DFT results

When Sn₂NiInPd (space group P3m1, No. 156) is calculated with SevenNet-0 (machine-learned potential), the volume is 19.9 Å³/atom.
We ran vdW-DF3-opt2 on PtCuCo₂W₂Ti₂ (space group Fmmm, No. 69) and found that its density of states within about 0.4 eV of the Fermi level is 0.935 states/eV per atom and its energy of mixing from TiWCoPt and TiWCoCu in the Pmmm structure is 12.60 meV/atom.
When BiNiLa (space group P6₃/mmc, No. 194) is calculated with DFT-LDA, the density of states within about 0.2 eV of the Fermi level is 0.541 states/eV per atom.
When Na₂GeMoN₄ (space group I4̄, No. 82) (under uniaxial strain of +0.8% in the [001] direction) is calculated with M06, the computed smallest direct gap is 3.954 eV.
We ran r²SCAN on InAu₂Pd (space group Fm3̄m, No. 225) and found that its formation energy is -0.25 eV/atom.
When SnCd₂SiP₄ (space group I4̄, No. 82) is calculated with HSE, the computed smallest direct gap is 1.961 eV.
We ran SOGGA11 on IrTiCa (space group P4/nmm, No. 129) and found that its volume is 23.4 Å³/atom.
When AgLuYO₂ (space group I4mm, No. 107) is calculated with rVV10, the density of states within about 0.4 eV of the Fermi level is 0.202 states/eV per atom.